Computed values

SrAg4As2 (space group R-3m), (10-11) slab, slab thickness = 3.9 Å
functional: PET-MAD-S 1.6 (machine-learned potential)
surface energy: 0.84 J m-2

chalcopyrite InGaP2, Fe_Ga, 1/8 substitution
functional: GGA-PBEsol
unit-cell edge length a: 5.638 Å
unit-cell edge length c: 11.25 Å
average bond length at the dopant site (4 nearest neighbors): 2.248 Å
per-atom volume change ΔV/V0: -0.908 %

Mg3ZnO4 (space group Pmmm)
functional: GGA-PBEsol
unit-cell edge length a: 2.993 Å
lattice parameter b: 4.224 Å
unit-cell edge length c: 5.973 Å

TlInTe5 (space group I-4), neutral V_Te (4-fold site), 28-atom supercell, elemental reference states
functional: MACE-MPA-0 (machine-learned potential)
E_f: 1.06 eV